Calculated properties

According to transition-state theory on RPBE//r2SCAN+rVV10, the etch step CH3F(g) → CH3 (on 1 O) + F (on 1 Ti) (CH3F breaking its C-F bond) on pristine rutile TiO2(110) (surface area of 1.15 nm² per cell) (remark: not checked against measurements; sensitive to the slab's thickness) has a log10(rate/s⁻¹) per free site, from the gas at 1 Torr and 25 °C of -32.4, a log10(rate/s⁻¹) per free site, from the gas at 1 Torr and 250 °C of -17.9 and a log10(rate/s⁻¹) per free site, from the gas at 1 Torr and 600 °C of -9.9.
At the r2SCAN + spin-orbit coupling + Boltzmann transport with a constant mean free path level, InMo6S8 Chevrel phase (structure optimized with r2SCAN) (remark: the same calculation in r2SCAN missed its lab check; the mean Hall coefficient's sign depends on the scattering that is assumed) shows an ordinary Hall effect (OHE) coefficient in a weak a-axis magnetic field at 295 K (negative for electrons) of 1.45 ×10⁻¹⁰ m³/C, an ordinary weak-field Hall coefficient at 295 K with the field along the c axis (negative for electron-like carriers) of 10.8 ×10⁻¹⁰ m³/C and an ordinary RH at 295 K (low-field limit, directional average, negative if electron-like) of 4.57 ×10⁻¹⁰ m³/C.
At the r2SCAN+rVV10 level, CH3F on an otherwise clean Rh(111) surface (molecular adsorption, coverage 1.01 nm⁻²) shows a deformation energy of the surface of 0.01 eV, an adsorbate preparation energy of 0.01 eV, an interaction energy of the deformed adsorbate and surface of -0.40 eV, an E_ads,nl (nonlocal dispersion part of the adsorption energy) of -0.19 eV, a zero-point energy change upon adsorption (ΔZPE) of 0.02 eV and a highest-frequency harmonic mode of the adsorbate of 3133 cm^-1.
At the ωB97M-V//r2SCAN+rVV10 level, the reaction AlCl3 → AlCl2* + Cl* (dissociative adsorption) on pristine α-Al2O3(0001) (A = 1.37 nm² per surface cell) (remark: not checked against measurements) shows an adsorption energy prior to reaction, negative for binding of -5.67 eV.
At the ωB97M-V/SMD//B3LYP-D4 level, the aqueous cleavage of the Ga-As bond of Ga(OH)2(H2O)-AsH2 (a cluster model of GaAs) by acid hydrolysis with H3O⁺ (4 further explicit waters, etchant at 1 mol/L, hydrolysis) (remark: this method missed its lab check; the metal has fewer neighbors than in many solids, so may react far more easily than its film; the metal may hold too few waters; ωB97M-V's barriers on metals are below measured ones) shows a gas-phase electronic contribution to ΔG‡ at 25 °C of 119.7 kJ mol⁻¹, an implicit solvation contribution to the free energy barrier at 25 °C of -31.6 kJ mol⁻¹, a zero-point correction to the Gibbs free energy barrier at 25 °C of -13.3 kJ mol⁻¹, a ΔH_therm contribution to ΔG‡(25 °C) of -3.1 kJ mol⁻¹ and a −TΔS contribution to ΔG‡ at 25 °C of 6.6 kJ mol⁻¹.
At the harmonic transition-state theory on rev-vdW-DF2 level, the reaction iPr-amd* → CH3CH(CH2)NC(CH3)NCH(CH3)CH3* + H* on Co/Si-terminated CoSi(100) (iPr-amd: N,N'-diisopropylacetamidinate) (remark: this method missed its lab check on barriers) shows a base-10 logarithm of the forward reaction rate constant in s⁻¹ at 200 °C of 7.2, a base-10 logarithm of the forward reaction rate constant in s⁻¹ at 300 °C of 8.0, a base-10 logarithm of the forward reaction rate constant in s⁻¹ at 400 °C of 8.6 and a log10 kb (s⁻¹ per site, unit coverages) at 300 °C of 8.0.
According to DFT (LDA), HfO2 (polar orthorhombic Pca2₁) doped with Sc on 12.5% of the cation sublattice and charge-balanced by vacancies on 3.12% of O sites (unstressed, one Hf28Sc4O62 special quasi-random structure, single-domain, long axis labelled 1, positive 3 along the polarization relative to the fluorite parent phase) (remark: not checked against measurements) has an e33 of -1.00 C/m2, an e31 of -0.55 C/m2, an e32 of -0.95 C/m2, an e15 of 0.00 C/m2 and an e24 of 0.66 C/m2.
At the PBEsol + Boltzmann transport level, tetragonal CaAg2Ge2 [I4/mmm] (remark: the same calculation in r2SCAN missed its lab check) shows an electrical resistivity due to phonon scattering at 295 K, current along a of 13.3 μΩ cm, a phonon-limited electrical resistivity along c at 295 K of 7.53 μΩ cm and a directionally averaged electron-phonon resistivity at 295 K of 10.6 μΩ cm.
At the PBEsol ΔSCF on r2SCAN+rVV10 geometries level, a Cl atom (bonded to Si, and to Hf of the surface; one of 2 alike) of intact adsorbed SiCl4 on clean (-111) face of HfO2 in the monoclinic phase (surface coverage 0.76 nm⁻²) (remark: its lab check passed, but had no case like this; at best metastable, as a reacted form is lower) shows a binding energy Eb of the chlorine 2p3/2 level with respect to the vacuum level of the surface without adsorbates (calibrated to one measured line) of 204.43 eV.
According to r2SCAN+rVV10, the short-circuited Pt/BaTiO3/Pt heterostructure (tetragonal P4mm film, all layers (001)-oriented) (17 cation planes thick, ending in TiO2, fcc Pt strained to fit the film, abrupt single-domain model) (remark: not checked against measurements) has a minimum in-plane principal strain applied to the electrode to match the film (positive for tension) of 0.8 % and a max. principal electrode strain for lattice matching to the film (tensile > 0) of 0.8 %.
According to optB88-vdW//rev-vdW-DF2, Al(N(CH3)2)3* + TaI5* → Al(N(CH3)2)3I* + TaI4* on the Al-terminated Al3Ta(110) surface (remark: this method puts whole depositions too far uphill) has a reaction energy with each species adsorbed separately of -0.78 eV.
At the LAK with a full core hole on r2SCAN geometries level, an O atom (neighbours Ga at 1.91 Å (which has 5 O), Zn at 2.00 Å (4 O), In at 2.08 Å (5 O), Zn at 2.27 Å (5 O)) in In-Ga-Zn oxide (amorphous, 1:2:1 metal atomic ratio) (non-defective cell, melt-quench realization 3, spectrum broadened by 1 eV, photon energies calibrated using the experimental ZnO peak) (remark: such values missed their lab check; a learned potential made the glass) shows a leading-edge position of the O K-edge XAS at σ_abs = 0.25 Mb of 532.13 eV, an O K-edge absorption centroid position in the 528–548 eV window of 538.21 eV and an O K-edge absorption peak energy (single peak) of 536.6 eV.